Simulation summary

* Cr$_{3}$TiTe$_{8}$ [R$\bar{3}$m]: r2SCAN+rVV10 largest site-resolved magnetic moment 2.94 μB, volume magnetization μ$_{0M}$ 0.27 T, Fermi-level spin polarization magnitude 32 %, energy by which FM order is favored over the best competing order 5 meV per magnetic atom